First-principles data

Formula	Symmetry	Case	Functional	Result
Ba2SiSSe3	P2_1/m, monoclinic	-	hybrid DFT (HSE06)	computed smallest direct gap 3.354 eV
4H-Ge	P63/mmc	+4.5% shear strain between [0001] and [11-20]	PBEsol0	computed smallest direct gap 0.925 eV
CdZn3Se3Te	R3m	-	WC	computed smallest direct gap 0.388 eV
sodium calcium yttrium sulfide Na3CaYS4	P-43m, cubic	in the Na3CaYSe4 lattice	PBE0@PBE	computed smallest direct gap 4.529 eV
potassium lithium lead sulfide KLiPb2S3	Cm, monoclinic	-	HSE12s+SOC	computed smallest direct gap 2.051 eV; hole mass (harmonic mean over directions) 1.773 m_e
ZnPb5S2Te4	Cm, monoclinic	-	hybrid DFT (HSE06)	computed smallest direct gap 1.544 eV
InAg3P2O8	C2/m, monoclinic	-1.5% isotropic strain within the (001) plane	hybrid DFT (HSE06)	computed smallest direct gap 3.378 eV; hole mass (harmonic mean over directions) 2.683 m_e; energy relative to the unstrained cell 1.803 meV/atom; mean in-plane stress, positive in tension -1.622 GPa
Al2In3P4As	R3m, rhombohedral	-	hybrid DFT (HSE06)	computed smallest direct gap 1.628 eV